DFT results

Formula  Symmetry  Functional  Shortest distance from Si to another atom [Å]
silica  C2, no. 5  PBE  1.616
ordered Si0.5Ge0.5  Cm, no. 8  PBEsol  2.356